Simulation summary

Compound; System; Method; Remark; non-dissociative adsorption energy (negative if bound) [eV]
bare Ru(0001); "H2 adsorbed on a full inhibitor layer of ethanethiol (bound by EtSH → C2H5S* + ½ H2; 6.3 per nm²), 1.57 nm² cell"; r²SCAN+rVV10; this method missed its lab check on layers' densities and losses; -0.04
hydroxylated (1̄11) surface of monoclinic ZrO₂, with 4.5 bridging OH groups per nm²; "tetrakis(dimethylamido)zirconium adsorbed on a full inhibitor layer of acetic acid (bound by AcOH + OH* → C2H3O2* + H2O; 4.5 per nm²), less one molecule per cell,, 1.33 nm² periodic slab model"; ωB97M-V//r²SCAN+rVV10; not checked against measurements; -1.22
a-Si₃N₄ slab terminated by NH₂ (4.3 nm⁻²) and NH (4.3 nm⁻²); "(cyclopentadienyl)tris(dimethylamido)hafnium adsorbed on a full inhibitor layer of 1,2,4-triazole (bound by triazole + NH2* → C2H2N3* + NH3; 3.4 per nm²), 1.16 nm² periodic slab model"; HSE06-D3(BJ)//r²SCAN+rVV10; "not checked against measurements; one patch of a glass that a learned potential made; the slab has a lower form"; -0.82
OH-terminated amorphous SiO₂ (4.1 OH nm⁻²); dicarbonyl(methylcyclopentadienyl)(nitrosyl)molybdenum adsorbed, 1.45 nm² periodic slab model; HSE06-D3(BJ)//r²SCAN+rVV10; "not checked against measurements; one patch of a glass that a learned potential made; the slab has a lower form"; -1.32
W(110) (clean surface); "Mo(CO)6 adsorbed on a full inhibitor layer of N,N-dimethylaniline (bound by PhNMe2 → C8H10N* + ½ H2; 2.0 per nm²), 1.48 nm² periodic slab model"; rev-vdW-DF2//r²SCAN+rVV10; not checked against measurements; -0.35
clean (100)-oriented TiN surface; butylamine adsorbed, 1.16 nm² periodic slab model; RPBE//r²SCAN+rVV10; not checked against measurements; -0.04
amorphous Al2O3 with 7.2 OH per nm²; "Mo(CO)6 adsorbed on a full inhibitor layer of (dimethylamino)trimethylsilane (bound by SiMe3(NMe2) + H* → SiC3H9* + C2H7N; 2.7 per nm²), less one molecule per cell,, 1.11 nm² cell"; ωB97M-V//r²SCAN+rVV10; "not checked against measurements; one patch of a glass that a learned potential made; the slab has a lower form"; -0.75
Cu(111) (clean surface); methanesulfonic acid adsorbed, 0.88 nm² periodic slab model; RPBE//r²SCAN+rVV10; not checked against measurements; 0.23